First-principles data

formula & functional & remark & energy of substitutional Be relative to the lowest-energy Be configuration there [eV] & energy difference between the substitutional Be–vacancy pair on Rh sites and the most stable state of Be there [eV] & energy of the Be interstitial/interstitialcy relative to the lowest-energy Be configuration there [eV] \\
\hline
Be diffusion in bulk fcc Rh & GGA-PBEsol & the same calculation in r2SCAN missed its lab check & 0.00 & 2.04 & 1.51 \\